First-principles data

GGA-PBEsol predicts that Cs3Rb3H3BrCl2 (#8) has a volume of 34.2 Å³/atom.

AM05 gives Ga2AsSb (#129) a volume of 21.3 Å³/atom.

PET-OMat-S (machine-learned potential) predicts that Y2IrSi (Amm2) (+1% uniaxial strain along [001]) has a volume of 22.1 Å³/atom.

HSEsol+SOC gives Mg6In2N (Fm-3m) a volume of 18.9 Å³/atom.

PET-OMat-S (machine-learned potential) predicts that Na2AgCuSe2 (#187) has a volume of 22.1 Å³/atom.

SevenNet-0 (machine-learned potential) gives K2VMnF6 (#225) a volume of 15.2 Å³/atom.

r²SCAN+rVV10+SOC predicts that InAl4Sb5 (Cm) has a volume of 30.2 Å³/atom.

MACE-MPA-0+D3(BJ) (machine-learned potential) predicts that AuAlS2 (#49) has a volume of 21.1 Å³/atom.